First-principles data

Cr2CoNi5 [I4/mmm]; PET-OMat-S (machine-learned potential); heat of formation: 0.0 eV atom⁻¹